| Formula | Space group | Case | Functional | Remark | Result |
|---|---|---|---|---|---|
| Cu4TiTe4 | P-43m | interstitial H | the study of a defect (r2SCAN, against HSE06's band edges) | - | defect formation energy E_f (EF at midgap, most favorable chemical potentials) 1.49 eV; formation energy of H_i⁺ at the VBM relative to H₂ gas 1.21 eV |
| rhombohedral PbZnH₆F₁₂ | R3̄ | - | HSE | - | calculated band-gap energy (incl. SOC) 5.76 eV |
| hexagonal Hf₂WC₃ (202̄1) surface | P6₃/mmc | - | r²SCAN | perhaps lowered by a distortion | surface formation energy 2.88 J m⁻² |
| cubic Cs₂Ca₂(SO₄)₃ | P2₁3 | - | HSE | - | calculated direct band gap 7.60 eV |